Simulation summary

compound & symmetry & functional & calculated DD-RSH-CAM direct–fundamental gap difference E$_{g}$,dir − E$_{g}$ [eV] \\
\hline
LiCaP & Pnma & DD-RSH-CAM & 0.00 \\
KLa5Ti5O18 & R3 & DD-RSH-CAM with spin-orbit coupling & 0.07 \\
Ge$_{2}$P$_{2}$Se$_{6}$ & R-3 & DD-RSH-CAM with spin-orbit coupling & 0.10 \\
alpha-Hg$_{3}$S$_{2}$Cl$_{2}$ & - & DD-RSH-CAM with spin-orbit coupling & 0.01 \\